First-principles data

Q: What does r2SCAN give for Nb2AlC MAX phase (P63/mmc)?
A: The Nb RMS displacement per axis at 0 K is 0.031 Å, the Al RMS displacement per axis at 0 K is 0.053 Å and the C RMS displacement per axis at 0 K is 0.050 Å.

Q: What does r2SCAN give for hexagonal LaPdIn (P-62m)?
A: The La RMS displacement per axis at 0 K is 0.039 Å, the Pd RMS displacement per axis at 0 K is 0.044 Å and the In RMS displacement per axis at 0 K is 0.041 Å.